| formula | case | functional | remark | result |
|---|---|---|---|---|
| surface reaction CH₂C(C)CH₂(ads) + O(ads) → CH₂C(C)CH(ads) + OH(ads) on Mo(111) | - | harmonic transition-state theory on RPBE//rev-vdW-DF2 | - | log10 of the forward rate coefficient in s⁻¹ per surface site at 200 °C, for unit coverages of the reactants 5.4; log10 of the forward rate coefficient in s⁻¹ per surface site at 300 °C, for unit coverages of the reactants 6.7; log10 of the forward rate coefficient in s⁻¹ per surface site at 400 °C, for unit coverages of the reactants 7.6; log10 of the reverse reaction rate per site in s⁻¹ at unit coverages and 300 °C 7.0 |
| surface reaction BH₂OC(CH₃)(CHC(CH₃)(O))_ads → acac_ads + BH₂_ads on Cu(111) | acac: acetylacetonate | harmonic transition-state theory on optB88-vdW//rev-vdW-DF2 | the same calculation in rev-vdW-DF2 missed its lab check on barriers | log10 k_fwd (s⁻¹) at 200 °C 3.0; log10 k_fwd (s⁻¹) at 300 °C 4.8; log10 k_fwd (s⁻¹) at 400 °C 6.0; log10 of the reverse reaction rate per site in s⁻¹ at unit coverages and 300 °C 10.7; log10 of the reactive sticking coefficient at 300 °C -10.6 |
| the reaction Ru(CO)5* → Ru(CO)4* + CO* on Al-terminated RuAl(100) | - | harmonic transition-state theory on r²SCAN+rVV10//rev-vdW-DF2 | the same calculation in rev-vdW-DF2 missed its lab check on barriers | log10 k_fwd (s⁻¹) at 200 °C 9.4; log10 k_fwd (s⁻¹) at 300 °C 10.4; log10 k_fwd (s⁻¹) at 400 °C 11.1; log10 of the reverse reaction rate per site in s⁻¹ at unit coverages and 300 °C 6.6; log10 of the reactive sticking coefficient at 300 °C 0.0 |
| Al(CH₃)₃* dissociation into Al(CH₃)₂* and CH₃* on the Al/Sc-terminated Al₃Sc(111) surface | - | harmonic transition-state theory on RPBE//rev-vdW-DF2 | - | log10 k_fwd (s⁻¹) at 200 °C 8.8; log10 k_fwd (s⁻¹) at 300 °C 9.4; log10 k_fwd (s⁻¹) at 400 °C 9.8; log10 of the reverse reaction rate per site in s⁻¹ at unit coverages and 300 °C 7.4; log10 of the reactive sticking coefficient at 300 °C -6.9 |